- baddeleyite (O₂Zr), Cl_O–Fᵢ complex, charge +1, spin 1/2, on the O site with 3 Zr at a mean 2.09 Å, about C1 symmetry, nucleus: Zr with 7 O at 2.04 to 2.36 Å and 1 Cl at 2.92 Å, 2.18 Å from the atom with the most spin: HSE (remark: this charge is never the stable one) ⁹¹Zr quadrupole coupling constant C_Q 25.6 MHz, quadrupolar asymmetry parameter η_Q 0.62, site spin magnetisation (Voronoi-cell integration) -0.013 electrons, PAW-sphere s spin population of the atom -0.002 electrons, l = 1 component of the spin population in the atom's PAW sphere -0.001 electrons, d contribution to the site's PAW-sphere spin magnetisation -0.009 electrons